Calculated properties

- ordered In₀.₅Ga₀.₅Se₀.₅Te₀.₅ in R3m, Sb substitutional on Te (SbTe), 1 in every 7 substituted: r²SCAN+D3(BJ) calculated largest eigenvalue gap in the neighborhood of the Fermi level 0.668 eV, calculated highest occupied to lowest unoccupied eigenvalue gap 0.000 eV
- ordered W₀.₅Mo₀.₅O₃ in P4cc, neutral O vacancy defect (VO) (next to 1 W), cell size N_atoms = 32: DFT-PBE average displacement of first-nearest-neighbor atoms away from the defect site 0.651 Å, maximum host-atom displacement Δr_max 0.651 Å